Computed values

Ta2VCN2 (space group Ama2) was studied in PBEsol, where its bulk modulus B equals 298 GPa.

Within PET-OMat-S (machine-learned potential), ordered Hg0.8Mg0.2Se0.8Te0.2 (space group Imm2) is found to have a formation energy per atom of -0.36 eV/atom.

Within HSE06, Cu3Au-type PtNi3 (+1.5% (001) biaxial strain) is found to have a calculated VBM–CBM gap of 0.00 eV.

InGaAlP3 (space group Cm) (in the unit cell of InGaAlAs3) was studied in HSE06, where its calculated E_g^dir equals 1.716 eV.

Within PBEsol, SrNa2SiSSe3 (space group Cm) is found to have a calculated VBM–CBM gap of 2.21 eV.

Within vdW-DF-cx, YAuAg (space group Cmcm) is found to have a D(E) averaged from about 0.2 eV below to about 0.2 eV above E_F of 0.599 states/eV per atom.

Ruddlesden-Popper barium orthostannate (space group I4/mmm) (uniaxial strain ∥ [001]: +0.5%) was studied in mBEEF, where its elastic strain energy equals 0.125 meV atom⁻¹ and its stress along the uniaxial loading direction (positive for tension) equals 0.721 GPa.

Within PET-OMAD-S (machine-learned potential), Ru2RhAg (space group Pmmm) is found to have a bulk modulus B of 203 GPa.

Within HSE06, Ag2Cd2In2TeSe5 (space group P1) (on the lattice of Ag2Zn2In2TeSe5) (remark: doubtful: this method may have relaxed the cell to another structure than the given one) is found to have a calculated E_g^dir of 0.875 eV.

ordered MgScMo0.5W0.5O4 (space group C2/m) (uniaxial strain ∥ [010]: -1.5%) was studied in r2SCAN (remark: not the ground state; without LO-TO splitting), where its highest-frequency Γ mode without LO–TO splitting equals 658 cm⁻¹.

Within HSE06, Pb2Si3C3 (space group Pm) is found to have a min. optical phonon freq. at Γ (imag. as negative) of 21.47 cm⁻¹.

Cd5SnS4Te2 (space group P3m1) was studied in PET-OMat-S (machine-learned potential), where its formation energy per atom equals -0.47 eV/atom.

ScBrI2 (space group Cm) was studied in HSE06+D3, where its calculated E_g^dir equals 3.636 eV.

Within PBEsol, ordered Hg0.25Zn0.75S0.5Se0.5 (space group Pm) is found to have a transverse acoustic velocity v_T in polycrystalline form of 2.099 km s⁻¹ and a Θ_D (elastic) of 249.4 K.

FeSnF6 (space group R-3) was studied in LDA+U (remark: doubtful: the run may have ended in a false, metastable or unconverged electronic or spin state), where its D(E) averaged from about 0.2 eV below to about 0.2 eV above E_F equals 0.589 states/eV per atom and its spin polarisation in the vicinity of the Fermi level equals -94.27 %.

In5GaNP4As (space group R3) was studied in WC (remark: doubtful: it includes the strain energy of another functional's geometry), where its energy relative to the composition-weighted average of In6NP4As and Ga6NP4As in their R3 forms equals -13.11 meV atom⁻¹.